Computed values

aluminum nitride, interstitial Fe (Fe$_\text{i}$), charge state +1, 3 unpaired electrons, free-carrier scattering neglected, directionally averaged | PBEsol (partly with r2SCAN force constants) + T-matrix and Boltzmann transport (remark: the same calculation in r2SCAN missed its lab check on dopants that give free carriers; the defect's scattering is probably a little low; leaves out scattering by the defect's spin or reorientation) | threshold defect concentration (lowering the lattice thermal conductivity at 300 K by 10%): 4.4e+18 cm⁻³ | threshold defect concentration (lowering the lattice thermal conductivity at 300 K by 50%): 6.3e+19 cm⁻³
indium antimonide [F-43m, cubic], CTB on (111), rotation twin, 2% biaxial tensile strain in the plane, repeat distance 34 Å | TASK on r2SCAN geometries (remark: not checked against measurements) | theoretical band gap narrowing: 0.060 eV | valence band edge relative to the perfect crystal's: 0.055 eV | conduction band edge relative to the perfect crystal's: -0.005 eV
Pca2_1 ZrO$_{2}$ (101) slab in vacuum (8 cation layers), clean slab at -1.5% equibiaxial strain, polar axis along [001], surfaces named for the initial (as-cut) polarization direction | r2SCAN+rVV10 (remark: not checked against measurements; the film left that phase as it relaxed, and what it became depends on the search) | spacing between cation layers 1 and 2 (counted from the polarization's positive face): 1.582 Å | spacing between cation layers 2 and 3 (counted from the polarization's positive face): 1.970 Å | spacing between cation layers 3 and 4 (counted from the polarization's positive face): 1.848 Å | spacing between cation layers 4 and 5 (counted from the polarization's positive face): 1.816 Å | spacing between cation layers 5 and 6 (counted from the polarization's positive face): 1.847 Å | spacing between cation layers 6 and 7 (counted from the polarization's positive face): 1.971 Å
diamond cubic Si [Fd-3m], Zn on Si's site next to a vacancy of Si, net spin 1 μB at charge -1 and 2 μB at charge -2, in a metastable form at charge -2 | HSE (remark: it has rearranged away from the named sites; the spin is unsure; such values missed their lab check) | relaxation energy (charge -1, from the geometry of charge -2): 0.04 eV | Huang Rhys factor (charge -1, from the geometry of charge -2): 1.7 | effective phonon energy (charge -1, along the -1/-2 configuration coordinate): 21 meV | relaxation energy (charge -2, from the geometry of charge -1): 0.04 eV | Huang Rhys factor (charge -2, from the geometry of charge -1): 1.9 | effective phonon energy (charge -2, along the -1/-2 configuration coordinate): 22 meV
amorphous SiO$_{2}$ with 4.1 OH/nm², reaction O-H* + Ru(EtCp)2 → O-Ru(EtCp)* + EtCpH (Ru(EtCp)2 = bis(ethylcyclopentadienyl)ruthenium) at a full inhibitor layer of CF3COOH (bound by CF3COOH + OH* → C2O2F3* + H2O; 3.4 per nm²), less one molecule per cell,, 1.45 nm² supercell | r2SCAN+rVV10 (remark: not checked against measurements; an unconfirmed saddle; one patch of a glass that a learned potential made; the slab has a lower form) | transition-state energy (relative to the separated reactants): 1.68 eV | activation barrier (from the adsorbed state): 2.53 eV
gas-phase dissociative ionization e⁻ + ZnEt(OSiMe3) → Zn(OSiMe3) + C2H5⁺ + 2 e⁻ | PBE0-D3(BJ)//ωB97X-D3(BJ) (remark: not checked against measurements) | thermochemical threshold energy at 0 K: 11.05 eV
amorphous In-Ga-Zn oxide (In:Ga:Zn = 2:2:1), Ga atom (bonded to 4 O at 1.81 to 1.90 Å), defect-free, quenched sample 2 | r²SCAN (remark: such values missed their lab check; a learned potential made the glass) | quadrupole coupling C_Q of ⁷¹Ga: 21.0 MHz | field-gradient asymmetry η: 0.79
wurtzite-phase BeO, at the equilibrium lattice parameters | r2SCAN+rVV10 | density: 3.044 g/cm³ | effective polar phonon frequency (perpendicular to c): 741 cm-1 | effective polar phonon frequency (along c): 701 cm-1